Compound	Space group	System	Theory	Remark	Result
substitutional Mo on the Ni site in amorphous Ni50Zr50	-	site-averaged	PBEsol on r2SCAN geometries	not checked against measurements; a learned potential made the glass; only 1 site gave a value; sites were chosen for an easy hop of the host's atom	binding energy to a neighbouring Ni vacancy (positive if they attract) -0.24 eV; barrier to hop into a neighbouring Ni vacancy 0.49 eV
ZnI⁺ + Cl + 2e⁻ channel in electron ionization of gaseous ZnClI	-	-	ωB97M-V//ωB97X-D3(BJ)	not checked against measurements	thermochemical threshold energy at 0 K 12.62 eV
polar Pca2₁ phase of Hf0.75Zr0.25O2 with 12.5 cat.% Al and compensating vacancies on 3.12% of O sites	-	mechanically free, single Hf21Zr7Al4O62 SQS, monodomain, long axis as 1, polarization as 3, sign of P taken from the fluorite reference	DFT (LDA)	not checked against measurements	elastic constant C44 80 GPa; elastic constant C55 55 GPa; elastic constant C66 102 GPa
gaseous Al(allyl)Me2	-	name: (allyl)dimethylaluminium	ωB97M-V//ωB97X-D3(BJ)	not checked against measurements	vertical ionization energy 8.61 eV; adiabatic ionization energy 7.76 eV
gaseous SnH2(OMe2)	-	-	PBE0-D3(BJ)	-	dipole moment 3.66 D; HOMO energy -5.78 eV; theoretical HOMO-LUMO gap 4.62 eV; zero-point energy 245.3 kJ/mol; standard entropy at 298 K 364 J/(mol K); harmonic wavenumber of the strongest infrared band 1669 cm-1
reaction of [SiH2(OH)(BH3)]⁻ with HF in water to give [BH4]⁻ and SiH2F(OH)	-	undissociated solutes at 1 mol L⁻¹ in pure water, no explicit solvent molecules	LC-ωPBE-D3(BJ)/SMD//B3LYP-D4	ωB97M-V favors borates' fluorination far too much, to judge by measurements; the continuum hydrates HF too weakly; continuum solvation is poor at so high a charge	Gibbs energy of reaction at 25 °C -126.3 kJ/mol
nickel monosilicide	#62	off-center N_Si	PBEsol + defect scattering theory	not checked against measurements	residual resistivity in the dilute limit (averaged over directions) 31.3 μΩ cm per at.%
Ru(0001), with a quarter layer of O in hcp hollows (2×2)	-	surface Ru atom (bonded to O and 9 Ru, and to Cl of the adsorbate; 1.1 Å below the adsorbate-free surface's top heavy atom; one of 2 alike) beside reacted SnCl4 (split into Cl3Sn (on O and Ru) and Cl (on Ru)), coverage 0.99 per nm²	r2SCAN on r2SCAN+rVV10 geometries	other products may be lower	Bader charge of Ru (ground state) 0.35 e; Bader charge of Ru (with the core hole, counting its charge) 0.02 e
*HCO → *CH + *O over Co(0001)	-	-	harmonic transition-state theory on RPBE//rev-vdW-DF2	-	log10 of the forward rate constant in s⁻¹ (200 °C) 4.8; log10 of the forward rate constant in s⁻¹ (300 °C) 6.2; log10 of the forward rate constant in s⁻¹ (400 °C) 7.2; log10 of the backward rate constant in s⁻¹ (300 °C, per site at unit coverages) 0.5
Sn (single atom) / free-standing pristine 1L GaS	-	adsorption site, 64-atom periodic sheet	r2SCAN+rVV10	-	highest filled level relative to the vacuum (on the atom's side) -4.41 eV; lowest empty level relative to the vacuum (on the atom's side) -3.83 eV
monoclinic zirconium(IV) oxide	#14	Fe replacing Zr, charge -1, spin 5/2, about C1 symmetry, nucleus: O with 1 Fe at 1.97 Å and 2 Zr at 2.07 to 2.14 Å, 1.97 Å from the atom with the most spin	PBEsol on HSE06 geometries	-	isotropic ¹⁷O hyperfine coupling a -12.5 MHz; axial ¹⁷O hyperfine coupling b (A∥ = a + 2b) -2.08 MHz; quadrupole coupling eQVzz/h of ¹⁷O -1.97 MHz; net spin on the atom (in its Voronoi cell) 0.181 electrons
Cu_Ni in δ-Ni2Si(100) (Ni-terminated, 3.8 Å below the surface)	-	lattice parameters b < a < c	rev-vdW-DF2	this method missed its lab check on pure metals; the clean slab may be magnetic	substitution energy (Cu taken from solid Cu, Ni returned to ferromagnetic solid Ni) 0.83 eV
zirconium monosilicide	#63	Zr_Si-V_Si pair	DFT (r2SCAN)	this method missed its lab check on diffusion in compounds; a lower path may exist	migration barrier (along b) 4.48 eV; activation energy of diffusion, formation plus migration (along b, stoichiometric crystal at 300 °C) 10.24 eV
polar orthorhombic (Pca21) ZrO2 with Ba on 3.12% of the cation sites and Ta on 6.25% of the cation sites	-	stress-free, one quasi-random Zr29Ta2BaO64 cell, single domain, axis 1 the long one and 3 along the polarization as counted from fluorite	DFT (LDA)	not checked against measurements	elastic constant C44 83 GPa; elastic constant C55 89 GPa; elastic constant C66 122 GPa
a-SiO2 with a surface OH coverage of 4.1 per nm²	-	HfCl4 adsorbed on a full inhibitor layer of HCOOH (bound by HCOOH + OH* → CHO2* + H2O; 4.1 per nm²), 1.45 nm² supercell	r2SCAN+rVV10	one patch of a glass that a learned potential made; the slab has a lower form	shortest distance from the molecule's Hf to an inhibitor's O 2.33 Å; height of the precursor's Hf above the undisturbed layer's top heavy atom -0.1 Å; net Bader charge of the adsorbed molecule -0.05 e
amorphous InGaZnO4 generated with a cooling rate of 270 K/ps	-	H atom (neighbours Zn at 1.79 Å (which has 4 O), Zn at 1.97 Å (4 O), In at 2.30 Å (5 O); nearest O at 2.30 and 2.36 Å) at interstitial H (charge 0; as H on metal; nearest metals Zn at 1.8 Å, Zn at 2.0 Å, In at 2.3 Å, Ga at 2.7 Å and Ga at 3.1 Å)	LAK on r2SCAN geometries	a learned potential made the glass; this form is never the stable one in HSE06	net s spin on the atom (in its PAW sphere) 0.188 electrons
substitutional Mn at a site 4.6 Å below the Ta(110) surface	-	-	BEEF-vdW on rescaled rev-vdW-DF2 geometries	the same calculation in rev-vdW-DF2 missed its lab check on pure metals; a lower magnetic state may have been missed	substitution energy (Mn taken from a free Mn atom, Ta returned to solid Ta) -3.37 eV
SiCl4 + H2O → SiCl3OH + HCl (gas-phase protonolysis)	-	-	ωB97X-D3(BJ)	-	Si-Cl distance (reacting bond in the first reactant) 2.02 Å; Si-Cl Mayer bond order (reacting bond in the first reactant) 1.25; Hirshfeld charge on the Si in the first reactant 0.34 e; H-O distance (reacting bond in the second reactant) 0.96 Å; H-O Mayer bond order (reacting bond in the second reactant) 1.00
4H-SiC	P63mc	interstitial W	r2SCAN with HSE06 band edges	a lower state may be missing; spin-orbit coupling matters here, and is left out; less sure for a partly filled d or f shell; a charge may not be stable; an unsure finite-size correction; the host's gap may be too narrow	transition level above valence band (+4/+3) 0.23 eV; transition level below conduction band (+4/+3) 2.91 eV
the gas-phase dissociative electron attachment e⁻ + ZnF(NH2) → ZnF⁻ + NH2	-	-	ωB97M-V//ωB97X-D3(BJ)	not checked against measurements	thermochemical threshold energy at 0 K 1.56 eV
a-HfO2 with a surface OH coverage of 6.7 per nm²	-	reaction C3H9Si* + H2O → C3H10OSi + H* at a full inhibitor layer of hexamethyldisilazane (bound by SiMe3(NHSiMe3) + H* → SiC3H9* + SiC3H11N; 2.5 per nm²), 1.19 nm² supercell	r2SCAN+rVV10	one patch of a glass that a learned potential made	Bader charge of the reacting Si atom at the transition state 3.04 e; Bader charge of the reacting H atom at the transition state 0.63 e
non-crystalline In–Ga–Zn oxide with [In]:[Ga]:[Zn] = 4:2:3	-	Zn atom (bonded to 4 O; 3.99 Å from the defect) at interstitial H (charge +1; as a hydroxyl; nearest metals Ga at 2.4 Å, In at 2.7 Å, Ga at 2.8 Å, In at 2.8 Å and In at 2.8 Å)	DFT (r2SCAN)	such values missed their lab check; a learned potential made the glass	quadrupole coupling C_Q of ⁶⁷Zn -29.5 MHz; field-gradient asymmetry η 0.84
perovskite phase of SrSnO3	-	pseudomorphic (110) layer, equibiaxial strain 0%, crystal symmetry P-1, pseudocubic axis convention a ≤ b	DFT (PBEsol)	not checked against measurements; functionals give different space groups	lattice constant a 4.040 Å; lattice constant b 4.048 Å; lattice constant c 4.044 Å; volume per formula unit 66.13 Å³; mean bond angle at the anions that join octahedra 155.8 degrees; largest deviation of a cell angle from 90° 0.1 degrees
polar Pca2₁ phase of HfO2 with 6.25 cat.% Ta and N on 3.12% of anion sites	-	fully relaxed, single Hf30Ta2O62N2 SQS	r2SCAN+rVV10	-	effective coordination number of N 3.6; mean bond length of N 2.095 Å
SiIOC(CH3)(CHC(CH3)(O))* on mixed Co/Si-terminated CoSi2(110)	-	-	rev-vdW-DF2	-	longest C-O bond length within the adsorbate 1.50 Å; O-Si bond length within the adsorbate 1.75 Å; Si-I bond length within the adsorbate 2.47 Å
tungsten cluster (n = 3) on a bare TiN(100) substrate	-	most stable structure located, not reacted with the substrate	RPBE	the same calculation in r2SCAN+rVV10 missed its lab check	binding energy per atom against isolated adatoms (positive if bound) 1.75 eV; energy to detach one atom as an isolated adatom 2.42 eV; energy per atom relative to the bulk metal 3.12 eV; binding energy per atom against free atoms (positive if bound) 4.53 eV
intermediate of the gas-phase ligand exchange Cu(Me-amd) + Al(CH3)3 → Cu(CH3) + Al(Me-amd)(CH3)2	-	singlet, with both the old and the new bonds; Me-amd: N,N'-dimethylacetamidinate	ωB97X-D3(BJ)	-	entropy at 298 K and 1 bar relative to the separated reactants -198.3 J/(mol K); Cu-Al distance (additional bond between the two reactants) 2.42 Å; Cu-Al Mayer bond order (additional bond between the two reactants) 0.28; total Hirshfeld charge on the first reactant's atoms 0.26 e
the gas-phase dissociation TeH(SMe)⁻ → Te(SMe) + H⁻	-	-	ωB97M-V//ωB97X-D3(BJ)	not checked against measurements	dissociation energy at 0 K 2.59 eV
non-crystalline In–Ga–Zn oxide with [In]:[Ga]:[Zn] = 2:2:1	-	O atom (of a hydroxyl; neighbours Ga at 1.91 Å (which has 5 O), Zn at 2.08 Å (5 O); H at 0.971 Å; 0.97 Å from the defect) at interstitial H (charge +1; as a hydroxyl; nearest metals Ga at 2.4 Å, Zn at 2.5 Å, Ga at 2.5 Å, Ga at 2.8 Å and In at 2.9 Å)	HSE06 on r2SCAN geometries	such values missed their lab check; a learned potential made the glass; includes a lasting rearrangement of the glass	quadrupole coupling C_Q of ¹⁷O -5.92 MHz; field-gradient asymmetry η 0.76
aqueous Ge(OH)3-SnH3 + OH⁻ reaction (Ge–Sn cleavage, GeSn cluster model)	-	3 added explicit waters, c(etchant) = 1 mol/L, along the associative path	r2SCAN-D4/SMD//B3LYP-D4	this method missed its lab check; the change with temperature is unreliable	log10 of the Eyring rate per bond in s⁻¹ (80 °C, 1 mol/L of etchant) 2.7
non-crystalline In–Ga–Zn oxide with [In]:[Ga]:[Zn] = 5:1:3	-	O atom (bonded to 4 In; 3.06 Å from the defect) at an O vacancy holding two H (charge 0; as two H on metals; the missing O was bonded to 3 In and 1 Ga; nearest metals Ga at 1.9 Å, In at 2.3 Å, In at 2.3 Å, In at 2.4 Å and In at 3.5 Å)	DFT (r2SCAN)	not checked against measurements; a learned potential made the glass; with the core hole its sign may differ	initial-state O 1s binding-energy shift (relative to its element's mean in the defect-free film) 0.40 eV; initial-state O 1s binding-energy shift (relative to the same atom without the defect) 0.16 eV
rhodium cluster (n = 3) on a bare ZrN(100) substrate	-	most stable structure located, not reacted with the substrate	r2SCAN+rVV10	this method missed its lab check	binding energy per atom against isolated adatoms (positive if bound) 0.36 eV; energy per atom relative to the bulk metal 0.87 eV; binding energy per atom against free atoms (positive if bound) 4.92 eV